Calculated properties

DFT (PBEsol) gives Li<sub>4</sub>Si<sub>3</sub>Zn<sub>5</sub> [P-6m2, hexagonal] a crystallographic density D<sub>x</sub> of 4.18 g/cc and a DOS at E<sub>F</sub> of 0.23 per eV per atom.

r²SCAN+rVV10 gives Mg<sub>2</sub>P<sub>2</sub>Se<sub>6</sub> [P-31m, trigonal] a crystallographic density D<sub>x</sub> of 4.03 g/cc, a signed distance to the hull of all other phases (positive above) of -91 meV per atom and a cohesive energy E<sub>c</sub> of 3.42 eV per atom.

DFT (PBEsol) predicts that AsO<sub>4</sub>Sb [P2<sub>1</sub>/m, monoclinic] has a crystallographic density D<sub>x</sub> of 4.82 g/cc.

DFT (r2SCAN) predicts that InSrZn [P6<sub>3</sub>/mmc, hexagonal] has a crystallographic density D<sub>x</sub> of 5.42 g/cc, a signed distance to the hull of all other phases (positive above) of 29 meV per atom, a cohesive energy E<sub>c</sub> of 2.31 eV per atom and a DOS at E<sub>F</sub> of 0.49 per eV per atom.

r²SCAN+rVV10 predicts that CuZrTaS5 [P21/m] has a crystallographic density D<sub>x</sub> of 4.97 g/cc, a signed distance to the hull of all other phases (positive above) of 41 meV per atom and a cohesive energy E<sub>c</sub> of 5.43 eV per atom.

optB86b-vdW gives BF<sub>5</sub>Hg<sub>3</sub> [P1, triclinic] a crystallographic density D<sub>x</sub> of 6.47 g/cc.

In the lab, ClOSb (P21/c) shows a density of 4.31 g/cm³ (directly measured density). r²SCAN+D4 predicts that ClOSb [P2<sub>1</sub>/m, monoclinic] has a crystallographic density D<sub>x</sub> of 4.28 g/cc and a signed distance to the hull of all other phases (positive above) of 22 meV per atom.

r²SCAN+D4 gives Mo2AsPTe2 [P63mc] (no spin) a crystallographic density D<sub>x</sub> of 7.09 g/cc.

r²SCAN+rVV10 gives GaNaOSe [P6<sub>3</sub>/m, hexagonal] a crystallographic density D<sub>x</sub> of 3.01 g/cc, a signed distance to the hull of all other phases (positive above) of 30 meV per atom and a cohesive energy E<sub>c</sub> of 3.96 eV per atom.

DFT (r2SCAN) gives Al<sub>2</sub>OsTc [Fm-3m, cubic] a crystallographic density D<sub>x</sub> of 10.39 g/cc, a signed distance to the hull of all other phases (positive above) of 163 meV per atom, a cohesive energy E<sub>c</sub> of 5.76 eV per atom and a DOS at E<sub>F</sub> of 0.76 per eV per atom.

r²SCAN+rVV10 gives BCl<sub>2</sub>Hf<sub>2</sub> [P6<sub>3</sub>/mmc, hexagonal] a crystallographic density D<sub>x</sub> of 7.62 g/cc, a signed distance to the hull of all other phases (positive above) of 329 meV per atom, a cohesive energy E<sub>c</sub> of 5.75 eV per atom and a DOS at E<sub>F</sub> of 0.35 per eV per atom.

DFT (r2SCAN) predicts that N<sub>4</sub>Ta<sub>3</sub> [Amm2, orthorhombic] has a crystallographic density D<sub>x</sub> of 13.69 g/cc, a signed distance to the hull of all other phases (positive above) of 45 meV per atom, a cohesive energy E<sub>c</sub> of 7.41 eV per atom and a DOS at E<sub>F</sub> of 0.19 per eV per atom.

DFT (r2SCAN) gives ScAl2Si2 [P-3m1] a crystallographic density D<sub>x</sub> of 2.79 g/cc, a signed distance to the hull of all other phases (positive above) of 60 meV per atom, a cohesive energy E<sub>c</sub> of 4.43 eV per atom and a DOS at E<sub>F</sub> of 0.34 per eV per atom.

DFT (r2SCAN) gives L12 GePt<sub>3</sub> [Pm-3m, cubic] a crystallographic density D<sub>x</sub> of 17.95 g/cc, a signed distance to the hull of all other phases (positive above) of 110 meV per atom, a cohesive energy E<sub>c</sub> of 5.42 eV per atom and a DOS at E<sub>F</sub> of 0.35 per eV per atom.

DFT (r2SCAN) gives CoMgSi [P4/nmm, tetragonal] a crystallographic density D<sub>x</sub> of 4.26 g/cc, a signed distance to the hull of all other phases (positive above) of 1 meV per atom, a cohesive energy E<sub>c</sub> of 4.02 eV per atom and a DOS at E<sub>F</sub> of 0.39 per eV per atom.

DFT (r2SCAN) predicts that YSc6Os3 [P4/mmm] has a crystallographic density D<sub>x</sub> of 7.24 g/cc, a signed distance to the hull of all other phases (positive above) of 29 meV per atom, a cohesive energy E<sub>c</sub> of 5.63 eV per atom and a DOS at E<sub>F</sub> of 0.59 per eV per atom.

DFT (PBE) gives B<sub>2</sub>BeLiN<sub>3</sub> [C2, monoclinic] a crystallographic density D<sub>x</sub> of 1.95 g/cc, a signed distance to the hull of all other phases (positive above) of 13 meV per atom and a cohesive energy E<sub>c</sub> of 5.89 eV per atom.

DFT (r2SCAN) gives NaYO2 [P63/mmc] a crystallographic density D<sub>x</sub> of 4.26 g/cc, a signed distance to the hull of all other phases (positive above) of 37 meV per atom and a cohesive energy E<sub>c</sub> of 5.74 eV per atom.

DFT (r2SCAN) gives InPo [Fm-3m, cubic] a crystallographic density D<sub>x</sub> of 8.19 g/cc, a signed distance to the hull of all other phases (positive above) of 91 meV per atom, a cohesive energy E<sub>c</sub> of 2.53 eV per atom and a DOS at E<sub>F</sub> of 0.44 per eV per atom.

r²SCAN+rVV10 predicts that As<sub>3</sub>SiZr<sub>2</sub> [P-4m2, tetragonal] has a crystallographic density D<sub>x</sub> of 6.55 g/cc, a signed distance to the hull of all other phases (positive above) of 17 meV per atom, a cohesive energy E<sub>c</sub> of 5.26 eV per atom and a DOS at E<sub>F</sub> of 0.26 per eV per atom.

DFT (r2SCAN) predicts that HPd<sub>3</sub>Y [P6<sub>3</sub>/mmc, hexagonal] has a crystallographic density D<sub>x</sub> of 9.35 g/cc, a signed distance to the hull of all other phases (positive above) of -25 meV per atom, a cohesive energy E<sub>c</sub> of 4.51 eV per atom and a DOS at E<sub>F</sub> of 0.20 per eV per atom.

DFT (PBE) gives B<sub>6</sub>Os<sub>8</sub>Y<sub>3</sub> [Fmmm, orthorhombic] a crystallographic density D<sub>x</sub> of 13.20 g/cc, a signed distance to the hull of all other phases (positive above) of 40 meV per atom, a cohesive energy E<sub>c</sub> of 7.27 eV per atom and a DOS at E<sub>F</sub> of 0.67 per eV per atom.

DFT (r2SCAN) gives HSe<sub>4</sub>Ta<sub>2</sub> [R3m, rhombohedral] a crystallographic density D<sub>x</sub> of 7.97 g/cc, a signed distance to the hull of all other phases (positive above) of 1 meV per atom, a cohesive energy E<sub>c</sub> of 4.94 eV per atom and a DOS at E<sub>F</sub> of 0.20 per eV per atom.

DFT (PBEsol) predicts that CaRh2Si2 [I4/mmm] has a crystallographic density D<sub>x</sub> of 6.15 g/cc and a DOS at E<sub>F</sub> of 0.30 per eV per atom.